{"formula": "Ruddlesden-Popper form of Ca2ZrO4", "case": "(001) epilayer with -2% biaxial strain, Pbca structure", "xc": "r2SCAN+rVV10", "remark": "not checked against measurements", "avg. bond distance for Ca [Å]": 2.335, "min. Ca bond length [Å]": 2.250, "effective number of neighbours coordinating calcium": 5, "greatest distance of any Ca atom from its ideal site [Å]": 0.33, "avg. bond distance for Zr [Å]": 2.086, "min. Zr bond length [Å]": 2.078}
{"formula": "CaTiO3 crystallized in a perovskite lattice", "case": "(111) film at +2% biaxial strain, space group Pc", "xc": "r2SCAN+rVV10", "remark": "not checked against measurements", "avg. bond distance for Ca [Å]": 2.481, "min. Ca bond length [Å]": 2.322, "effective number of neighbours coordinating calcium": 7.7, "greatest distance of any Ca atom from its ideal site [Å]": 0.27, "avg. bond distance for Ti [Å]": 1.959, "min. Ti bond length [Å]": 1.888}